Task: estimate the HSE06+D3 result for ZrSe2Cl2 (space group P-1, triclinic).
Answer: cell volume per atom 26 Å3/atom

Q: What does HSE give for SnZnAg2S3Se (space group P1, triclinic)?
A: The calculated energy gap is 1.5 eV.

Q: What does HSE give for Y3MgN (space group Pm-3m, cubic) (+1.5% biaxial strain in the (001) plane)?
A: The calculated energy gap is 0.0 eV.

Task: estimate the GGA-PBEsol result for Mg3Sn3S2Se4 (space group P-3m1).
Answer: DOS near EF (about ±0.4 eV) 0.128 states/eV per atom, G_Hill 28.18 GPa, polycrystalline Young's modulus (Hill) 73.18 GPa, elastic stiffness constant C11 86.04 GPa, elastic stiffness constant C12 33.70 GPa and elastic stiffness constant C13 52.43 GPa

Q: What does r²SCAN give for Ti6Hf3CN2 (space group C2/m, monoclinic)?
A: The DOS near EF (about ±0.4 eV) is 0.593 states/eV per atom and the maximum zone-centre phonon frequency ω_max of the modelled cell is 664.5 cm⁻¹.

Task: estimate the r²SCAN result for Nb3ZrC3 (space group R3m, rhombohedral) (at 1.5 GPa).
Answer: lattice parameter along the a axis 3.171 Å, c-axis lattice parameter 31.17 Å, ρ_calc 7.452 g cm⁻³, average nearest-neighbour interatomic distance 2.217 Å, d_min(Zr–first shell) 2.273 Å and distance from zirconium to the furthest atom in its first coordination sphere 2.273 Å

Task: estimate the HSE result for Re2NbZr (space group P4/mmm, tetragonal) (+3.38% shear strain between [100] and [001]).
Answer: calculated energy gap 0.0 eV

Task: estimate the PET-OMat-S (machine-learned potential) result for Al4AsSb3 (space group Amm2, orthorhombic) (remark: without LO-TO splitting).
Answer: highest Γ-point phonon frequency 339 cm⁻¹